Simulation summary

compound & symmetry & theory & compression modulus [GPa] \\
\hline
Cu$_{16}$Fe$_8$SnSi$_7$Se$_{32}$ & C2 & r2SCAN meta-GGA & 70 \\